First-principles data

compound	space group	theory	result
CoNi5Ir6	Immm	r²SCAN	Drude plasma energy ħΩ_p 5.08 eV; vF,rms 4.00 ×10⁵ m/s; figure of merit ρ0λ 8.33 ×10⁻¹⁶ Ω m²; min. plasma freq. 4.25 eV; largest principal plasma frequency 5.57 eV; product of bulk resistivity and mean free path (ρ0λ) along the optimal axis 7.06 ×10⁻¹⁶ Ω m²
PdSiTe4	C2/m	r2SCAN+rVV10	Drude plasma energy ħΩ_p 1.72 eV; vF,rms 4.30 ×10⁵ m/s; figure of merit ρ0λ 78.3 ×10⁻¹⁶ Ω m²; min. plasma freq. 1.63 eV; largest principal plasma frequency 1.85 eV; product of bulk resistivity and mean free path (ρ0λ) along the optimal axis 70.2 ×10⁻¹⁶ Ω m²
tetragonal Y4RuIr3	P4/mmm	r²SCAN	Drude plasma energy ħΩ_p 4.57 eV; vF,rms 6.57 ×10⁵ m/s; figure of merit ρ0λ 17.1 ×10⁻¹⁶ Ω m²; min. plasma freq. 4.50 eV; largest principal plasma frequency 4.72 eV; product of bulk resistivity and mean free path (ρ0λ) along the optimal axis 16.3 ×10⁻¹⁶ Ω m²
monoclinic YScRh	P21/m	r²SCAN	Drude plasma energy ħΩ_p 2.90 eV; vF,rms 2.63 ×10⁵ m/s; figure of merit ρ0λ 16.8 ×10⁻¹⁶ Ω m²; min. plasma freq. 2.40 eV; largest principal plasma frequency 3.32 eV; product of bulk resistivity and mean free path (ρ0λ) along the optimal axis 13.3 ×10⁻¹⁶ Ω m²
tetragonal MgZrPd6	P4/mmm	r²SCAN	Drude plasma energy ħΩ_p 3.98 eV; vF,rms 3.79 ×10⁵ m/s; figure of merit ρ0λ 13.9 ×10⁻¹⁶ Ω m²; min. plasma freq. 3.90 eV; largest principal plasma frequency 4.02 eV; product of bulk resistivity and mean free path (ρ0λ) along the optimal axis 13.2 ×10⁻¹⁶ Ω m²
cubic Cr	Im-3m	r²SCAN	Drude plasma energy ħΩ_p 1.98 eV; vF,rms 4.31 ×10⁵ m/s; figure of merit ρ0λ 57.3 ×10⁻¹⁶ Ω m²
Ca2MgAg3Al4	P-4m2	r²SCAN	Drude plasma energy ħΩ_p 6.09 eV; vF,rms 8.07 ×10⁵ m/s; figure of merit ρ0λ 11.0 ×10⁻¹⁶ Ω m²; min. plasma freq. 5.46 eV; largest principal plasma frequency 6.37 eV; product of bulk resistivity and mean free path (ρ0λ) along the optimal axis 9.85 ×10⁻¹⁶ Ω m²
tetragonal MgAu6Ga	P4/mmm	r²SCAN	Drude plasma energy ħΩ_p 7.12 eV; vF,rms 10.1 ×10⁵ m/s; figure of merit ρ0λ 10.1 ×10⁻¹⁶ Ω m²; min. plasma freq. 7.08 eV; largest principal plasma frequency 7.13 eV; product of bulk resistivity and mean free path (ρ0λ) along the optimal axis 9.99 ×10⁻¹⁶ Ω m²
DyCu2Ge2	I4/mmm	r²SCAN	Drude plasma energy ħΩ_p 4.78 eV; vF,rms 8.07 ×10⁵ m/s; figure of merit ρ0λ 18.2 ×10⁻¹⁶ Ω m²; min. plasma freq. 4.44 eV; largest principal plasma frequency 4.94 eV; product of bulk resistivity and mean free path (ρ0λ) along the optimal axis 17.7 ×10⁻¹⁶ Ω m²
orthorhombic ErSnGe	Cmcm	r²SCAN	Drude plasma energy ħΩ_p 5.46 eV; vF,rms 8.28 ×10⁵ m/s; figure of merit ρ0λ 14.7 ×10⁻¹⁶ Ω m²; min. plasma freq. 3.70 eV; largest principal plasma frequency 6.75 eV; product of bulk resistivity and mean free path (ρ0λ) along the optimal axis 10.2 ×10⁻¹⁶ Ω m²
trigonal ZrNi2P2	P-3m1	r²SCAN	Drude plasma energy ħΩ_p 4.03 eV; vF,rms 4.04 ×10⁵ m/s; figure of merit ρ0λ 14.2 ×10⁻¹⁶ Ω m²; min. plasma freq. 3.84 eV; largest principal plasma frequency 4.40 eV; product of bulk resistivity and mean free path (ρ0λ) along the optimal axis 12.7 ×10⁻¹⁶ Ω m²
orthorhombic Ag3GaAl2	Pmmn	r²SCAN	Drude plasma energy ħΩ_p 5.80 eV; vF,rms 9.51 ×10⁵ m/s; figure of merit ρ0λ 14.7 ×10⁻¹⁶ Ω m²; min. plasma freq. 5.25 eV; largest principal plasma frequency 6.32 eV; product of bulk resistivity and mean free path (ρ0λ) along the optimal axis 13.1 ×10⁻¹⁶ Ω m²
Sc2W4Ga3C3	C2/c	r²SCAN	Drude plasma energy ħΩ_p 2.57 eV; vF,rms 2.90 ×10⁵ m/s; figure of merit ρ0λ 22.9 ×10⁻¹⁶ Ω m²; min. plasma freq. 2.22 eV; largest principal plasma frequency 2.91 eV; product of bulk resistivity and mean free path (ρ0λ) along the optimal axis 17.7 ×10⁻¹⁶ Ω m²
rhombohedral SrY2Al9	R-3m	r²SCAN	Drude plasma energy ħΩ_p 3.48 eV; vF,rms 5.20 ×10⁵ m/s; figure of merit ρ0λ 22.3 ×10⁻¹⁶ Ω m²; min. plasma freq. 3.24 eV; largest principal plasma frequency 3.59 eV; product of bulk resistivity and mean free path (ρ0λ) along the optimal axis 21.0 ×10⁻¹⁶ Ω m²
orthorhombic Ag8In4Ga	Pmm2	r²SCAN	Drude plasma energy ħΩ_p 6.18 eV; vF,rms 9.69 ×10⁵ m/s; figure of merit ρ0λ 13.1 ×10⁻¹⁶ Ω m²; min. plasma freq. 5.03 eV; largest principal plasma frequency 6.85 eV; product of bulk resistivity and mean free path (ρ0λ) along the optimal axis 11.1 ×10⁻¹⁶ Ω m²
cubic Sc6In2N	Fm-3m	r²SCAN	Drude plasma energy ħΩ_p 2.36 eV; vF,rms 2.30 ×10⁵ m/s; figure of merit ρ0λ 21.4 ×10⁻¹⁶ Ω m²; transport spin polarization 34 %